First-principles data

We ran rev-vdW-DF2 on Zr(NMe2)4 adsorbed on bare Ir(111) (coverage 0.98 per nm², intact) and found that its shortest bond from adsorbate Zr to surface Ir is 2.88 Å.